Simulation summary

According to r2SCAN, an In atom (neighbours O at 2.08, 2.28, 2.31, 2.38 and 2.47 Å; nearest metal Zn at 2.92 Å; 2.24 Å from the defect) with the most spin in its sphere at an O vacancy holding two H (charge +1; as one H on metal and a hydroxyl; the missing O was bonded to 1 In and 2 Ga; nearest metals Ga at 2.0 Å, Ga at 2.2 Å, In at 2.3 Å, Zn at 2.9 Å and Zn at 3.0 Å) in glassy InGaZnO4 (remark: not checked against measurements; a learned potential made the glass; it may ionize in a larger cell; this method's Ga and In couplings were 30 to 70% too small in two measured radicals; the isotropic part lacks core polarization; this form is never the stable one in HSE06) has a ¹¹⁵In Fermi contact hyperfine coupling of 5810 MHz, a ¹¹⁵In hyperfine interaction along the principal axis of weakest coupling of 5753 MHz, a ¹¹⁵In hyperfine coupling tensor principal component (intermediate in magnitude) of 5754 MHz and an A_max(¹¹⁵In) (hyperfine principal value of largest magnitude) of 5921 MHz.
According to rev-vdW-DF2//r²SCAN+rVV10, the reaction O-SiH2(NEt2)* + H2O → O-SiH2(OH)* + HNEt2 (co-reactant's ligand exchange; following O-H* + SiH2(NEt2)2 → O-SiH2(NEt2)* + HNEt2; the grafted Si is bonded to one O of the surface) on amorphous SiO2 with 4.1 OH/nm² (1.45 nm² surface cell) (remark: not checked against measurements; one patch of a glass that a learned potential made) has a reactant adsorption energy (negative if bound) of -0.39 eV and a net reaction energy including product desorption, from separated reactants to separated products of -0.23 eV.